{"formula": "hexagonal-diamond Ge", "sg": "P6_3/mmc, hexagonal", "case": "neutral Cu interstitial defect, 48-atom host supercell", "xc": "DFT (PBEsol)", "largest atomic shift in the host crystal [Å]": 0.036}
{"formula": "(11-20) Br1 Cl3 Li4 surface", "sg": "R-3m, rhombohedral", "case": "9.3 Å slab", "xc": "DFT (PBE)", "surface energy [J m⁻²]": 0.28}
{"formula": "Mo2 W1", "case": "(010) slab, ~9 Å slab cut parallel to {110} of the cubic parent structure, with Re occupying the outermost Mo sites", "xc": "vdW-DF", "WF [eV]": 4.57}
{"formula": "rock-salt NaBr", "sg": "Fm-3m", "case": "(110) surface, 8.4 Å film", "xc": "DFT (PBEsol)", "IP [eV]": 6.04}